r2SCAN on HSE06 geometries run on zinc-blende SiGe, pair made of a hydrogen interstitial and a vacant silicon site, an ordered alloy, charge -1, spin 1, about C3v symmetry, nucleus: Si with 4 Ge at 2.40 Å, 2.4 Å from the atom with the most spin, mean of 3 alike (remark: the isotropic part lacks core polarization) finished: isotropic ²⁹Si hyperfine coupling a = -1.78 MHz, axial ²⁹Si hyperfine coupling b (A∥ = a + 2b) = -0.94 MHz
PBEsol on HSE06 geometries run on β-trisilicon tetranitride (P6_3/m, No. 176), antimony substituting for silicon, charge 0, spin 1/2, about Cs symmetry, nucleus: Si with 4 N at 1.71 to 1.74 Å, 5.89 Å from the atom with the most spin, mean of 2 alike (remark: this charge is never the stable one; the isotropic part lacks core polarization) finished: isotropic ²⁹Si hyperfine coupling a = -9.71 MHz, axial ²⁹Si hyperfine coupling b (A∥ = a + 2b) = -0.56 MHz
PBEsol on HSE06 geometries run on 4H-SiC (P63mc), C on Si's site next to a vacancy of Si, 4H polytype, charge -1, spin 3/2, on the hexagonal site of Si and the quasi-cubic site of Si, about Cs symmetry, nucleus: Si with 4 C at 1.87 to 1.92 Å, 1.88 Å from the atom with the most spin, mean of 2 alike (remark: the isotropic part lacks core polarization) finished: isotropic ²⁹Si hyperfine coupling a = 9.45 MHz, axial ²⁹Si hyperfine coupling b (A∥ = a + 2b) = 0.16 MHz
HSE06 run on α-quartz silicon(IV) oxide (P3_221, No. 154), rhenium substituting for silicon, charge -1, spin 2, about C2 symmetry, nucleus: Si with 4 O at 1.58 to 1.63 Å, 3.18 Å from the atom with the most spin, mean of 2 alike (remark: the ground state is unsure; the isotropic part lacks core polarization) finished: isotropic ²⁹Si hyperfine coupling a = -6.32 MHz, axial ²⁹Si hyperfine coupling b (A∥ = a + 2b) = -0.71 MHz
PBEsol on HSE06 geometries run on elemental silicon, substitutional iron, charge 0, spin 2, about Cs symmetry, nucleus: Si with 4 Si at 2.35 to 2.36 Å, 5.94 Å from the atom with the most spin, mean of 2 alike (remark: not a gapped ground state in this method; the isotropic part lacks core polarization) finished: isotropic ²⁹Si hyperfine coupling a = -4.17 MHz, axial ²⁹Si hyperfine coupling b (A∥ = a + 2b) = -0.78 MHz
r2SCAN on HSE06 geometries run on hafnon (hafnium(IV) silicate), silicon antisite on the hafnium site, charge +2, spin 1, about C1 symmetry, nucleus: Si with 5 O at 1.70 to 1.91 Å and 1 Si at 2.52 Å, part of the defect, 2.68 Å from the atom with the most spin (remark: a lower, rearranged state exists; the isotropic part lacks core polarization) finished: isotropic ²⁹Si hyperfine coupling a = 1.12 MHz, axial ²⁹Si hyperfine coupling b (A∥ = a + 2b) = -0.21 MHz
PBEsol on HSE06 geometries run on gallium mononitride, silicon substituting for nitrogen, charge 0, spin 1/2, about C1 symmetry, nucleus: Si with 4 Ga at 2.22 to 2.31 Å, part of the defect and with the most spin (remark: the isotropic part lacks core polarization) finished: isotropic ²⁹Si hyperfine coupling a = -26.9 MHz, axial ²⁹Si hyperfine coupling b (A∥ = a + 2b) = -54.1 MHz